DFT results

the reaction Rh(MeCp)(chd)* → Rh(cyclo[C(CH2)CHCHCHCH])(chd)* + H* on Rh(111) precovered with 10.2 H per nm² (1.57 nm² cell, chd: 1,3-cyclohexadiene) was studied in rev-vdW-DF2 (remark: this method missed its lab check on clean surfaces' barriers), where its E$_{TS}$ − E$_{IS}$, with the adsorbed reactant as initial state equals 0.43 eV and its difference in gas-referenced transition-state energy between the covered and clean surfaces (covered − clean) equals 0.21 eV.

the reaction (CH3)2NNH2* → N(CH3)2* + NH2* on Ir(111) precovered with 1.9 (Cp) per nm² (1.61 nm² cell) was studied in optB88-vdW//rev-vdW-DF2 (remark: the same calculation in rev-vdW-DF2 missed its lab check on clean surfaces' barriers; the layer has a lower arrangement that the search missed), where its E$_{TS}$ − E$_{IS}$, with the adsorbed reactant as initial state equals 0.28 eV.

the reaction Sc(MeCp)3* → Sc(cyclo[C(CH2)CHCHCHCH])(MeCp)2* + H* on Al/Sc-terminated Al3Sc(111) precovered with 6.9 H per nm² (2.03 nm² cell) was studied in RPBE//rev-vdW-DF2 (remark: the surface itself rearranges; the barrier may be too high, as the path starts above the reactants' lowest state; the search may have missed a lower arrangement of the layer; the reactant is unbound in this method, so this means little), where its E$_{TS}$ − E$_{IS}$, with the adsorbed reactant as initial state equals 1.53 eV.

Within rev-vdW-DF2, the reaction RhCl(CO)* → RhCl* + CO* on Si-terminated MnP-type RhSi(011) (axes b < a < c) precovered with 3.8 Cl per nm² (1.58 nm² cell) (remark: this method missed its lab check on clean surfaces' barriers; the barrier may be too high, as the path starts above the reactants' lowest state; the saddle has no imaginary mode on a rigid slab) is found to have an E$_{TS}$ − E$_{IS}$, with the adsorbed reactant as initial state of 1.06 eV and a reverse activation barrier from the separately adsorbed products of 0.78 eV.

Within rev-vdW-DF2, the dissociation of Ta(CH$_{3}$O)$_{5}$(NH$_{3}$)* into Ta(CH$_{3}$O)$_{5}$(NH$_{2}$)* and H* on N-terminated ε-TaN(10$\bar{1}$1) (remark: this method missed its lab check; the barrier may be too low, as DFT didn't follow the whole path) is found to have an E$_{TS}$ − E$_{IS}$, with the adsorbed reactant as initial state of 1.15 eV.

the reaction AlH3(N(CH3)3)* → AlH2(N(CH3)3)* + H* on Al-terminated RuAl(100) precovered with 1.9 dmbd per nm² (1.61 nm² cell, dmbd: 2,3-dimethylbutadiene) was studied in optB88-vdW//rev-vdW-DF2 (remark: the same calculation in rev-vdW-DF2 missed its lab check on clean surfaces' barriers), where its E$_{TS}$ − E$_{IS}$, with the adsorbed reactant as initial state equals 1.12 eV and its apparent activation energy relative to the gas-phase reactant equals -1.00 eV.

Within rev-vdW-DF2, HCHO(ads) → CH$_{2}$(ads) + O(ads) on Ru(0001) at a F precoverage of 11.8 nm⁻² (1.02 nm² cell) (remark: this method missed its lab check on clean surfaces' barriers; the barrier may be far too high, as the path may not begin at the reactant's lowest pose) is found to have an E$_{TS}$ − E$_{IS}$, with the adsorbed reactant as initial state of 2.12 eV, a reverse activation barrier from the separately adsorbed products of 1.50 eV, an apparent activation energy relative to the gas-phase reactant of 0.93 eV and a difference in gas-referenced transition-state energy between the covered and clean surfaces (covered − clean) of 1.49 eV.

the reaction Mo(PF$_{3}$)$_{6}$* → Mo(PF$_{3}$)$_{5}$* + PF$_{3}$* on Mo/Si-terminated tetragonal MoSi$_{2}$(110) was studied in optB88-vdW//rev-vdW-DF2 (remark: the same calculation in rev-vdW-DF2 missed its lab check; only an estimate, as no saddle converged), where its E$_{TS}$ − E$_{IS}$, with the adsorbed reactant as initial state equals 1.15 eV and its apparent activation energy relative to the gas-phase reactant equals 0.36 eV.

Within r²SCAN+rVV10//rev-vdW-DF2, BHF$_{2}$* → BHF* + F* on Pt(111) (remark: the same calculation in rev-vdW-DF2 missed its lab check; only an estimate, as no saddle converged; further bonds break past the saddle; the top lies below the separated reactants or products) is found to have an E$_{TS}$ − E$_{IS}$, with the adsorbed reactant as initial state of 0.32 eV and an apparent activation energy relative to the gas-phase reactant of 0.17 eV.

the reaction MoH2Cp2* → MoHCp2* + H* on Mo(110) precovered with 11.4 H per nm² (1.75 nm² cell) was studied in rev-vdW-DF2 (remark: this method missed its lab check on clean surfaces' barriers; an adsorbate's ring lies on the surface, and has nearly left its metal; an adsorbed state may be short-lived), where its E$_{TS}$ − E$_{IS}$, with the adsorbed reactant as initial state equals 0.14 eV.

Within rev-vdW-DF2, surface step Mo((CH$_{3}$)$_{3}$CN)2(NH$_{3}$)* → Mo((CH$_{3}$)$_{3}$CN)2* + NH$_{3}$*, β-Mo$_{2}$N(001), Mo/N termination (remark: this method missed its lab check; the program warned about an electronic state) is found to have an E$_{TS}$ − E$_{IS}$, with the adsorbed reactant as initial state of 0.28 eV.

SiH$_{3}$N(CH$_{3}$)$_{2}$* dissociation to N(CH$_{3}$)$_{2}$* and SiH$_{3}$* on Si-precovered, Si-terminated Mo$_{3}$Si(110) (8.9 added atoms/nm²) (1.35 nm² cell) was studied in r²SCAN+rVV10//rev-vdW-DF2 (remark: the same calculation in rev-vdW-DF2 missed its lab check on clean surfaces' barriers), where its E$_{TS}$ − E$_{IS}$, with the adsorbed reactant as initial state equals 0.16 eV and its apparent activation energy relative to the gas-phase reactant equals -0.99 eV.

Within rev-vdW-DF2, the reaction Ni(CH2CHCH2)(Cp)* → Ni(Cp)* + CH2CHCH2* on Ni-terminated δ-Ni2Si(100) (axes b < a < c) (remark: this method missed its lab check; an adsorbate's ring lies on the surface, and has nearly left its metal; the saddle is mainly another motion than the bond's breaking) is found to have an E$_{TS}$ − E$_{IS}$, with the adsorbed reactant as initial state of 0.18 eV.

the dissociation of adsorbed SiFN(CH$_{3}$)$_{2}$ to adsorbed N(CH$_{3}$)$_{2}$ and SiF on Si-terminated HfSi(210) (lattice constants b < c < a) was studied in r²SCAN+rVV10//rev-vdW-DF2 (remark: the same calculation in rev-vdW-DF2 missed its lab check; the saddle has no imaginary mode on a rigid slab), where its E$_{TS}$ − E$_{IS}$, with the adsorbed reactant as initial state equals 1.23 eV.

Within RPBE//rev-vdW-DF2, loss of one H atom from adsorbed CH$_{3}$CHCH$_{2}$ to the surface, forming CH$_{2}$CHCH$_{2}$* and H*, on Al-terminated Ni$_{2}$Al$_{3}$(10$\bar{1}$1) is found to have an E$_{TS}$ − E$_{IS}$, with the adsorbed reactant as initial state of 1.13 eV and an apparent activation energy relative to the gas-phase reactant of 0.19 eV.

the reaction TiCpCl3* → Ti(cyclo[CCHCHCHCH])Cl3* + H* on Si-terminated C49-TiSi2(021) (axes a < c < b) was studied in optB88-vdW//rev-vdW-DF2 (remark: the same calculation in rev-vdW-DF2 missed its lab check; an adsorbed state has a lower form, perhaps behind a barrier; further bonds break past the saddle), where its E$_{TS}$ − E$_{IS}$, with the adsorbed reactant as initial state equals 0.91 eV.